| compound | space group | method | states at the Fermi level [per eV per atom] |
|---|---|---|---|
| AgAu3Zn6 | P21/m | r²SCAN | 0.24 |
| MnPd4Au2 | P1 | r²SCAN | 0.36 |
| YHfCu2Sn2 | P-3m1 | r²SCAN | 0.32 |
| TiPtCuAu | I-4m2 | r²SCAN | 0.40 |
| ScPd6Ge | Amm2 | r²SCAN | 0.40 |
| Hf3Rh2Pd2 | C2/m | r²SCAN | 0.49 |
| HoNiSn2 | Pnma | r²SCAN | 0.32 |
| Ni3RhSe6 | R3 | r²SCAN | 0.33 |
| Ti4ZnC2 | Cmcm | r²SCAN | 0.47 |
| MoZn5 | Cmmm | r²SCAN | 0.36 |
| Sc2SnP | Cmcm | r²SCAN | 0.38 |
| Sr2AuGa4Al3 | P-4m2 | r²SCAN | 0.27 |
| trititanium aluminide | Pmmn | r²SCAN | 0.77 |
| TmAgSn | P63mc | r²SCAN | 0.13 |
| CuMg7O8 | P4/mmm | r²SCAN | 0.067 |
| La2Pt9In | Cmmm | r²SCAN | 0.51 |